compound; space group; system; functional; remark; result
Sb2 Te3; -; PKA on the Te sublattice, tetradymite structure, bonded to 6 Sb, 140-atom cell at 0 K, at r2SCAN+rVV10's lattice, kicked about 3° off [0001], 48° from pointing at a bonded neighbour, on a line that passes 2.4 Å from the Sb atom 2.1 Å ahead, one trajectory after a recoil of 10.9 eV; PBEsol on r2SCAN geometries; not checked against measurements; trajectory maximum of E_pot − E_pot(perfect crystal) 7.88 eV
hexagonal Ga1 N1; P63mc; PKA on the N sublattice, wurtzite structure, bonded to 4 Ga, 192-atom cell at 0 K, kicked along [-0.79 -0.21 1 -0.34], 40° from pointing at a bonded neighbour, on a line that passes 1.2 Å from the Ga atom 1.5 Å ahead, one trajectory after a recoil of 42.8 eV; r2SCAN molecular dynamics; -; "potential energy relative to the perfect crystal at 293.73 fs 20.96 eV; potential energy relative to the perfect crystal at 440.4 fs 18.41 eV"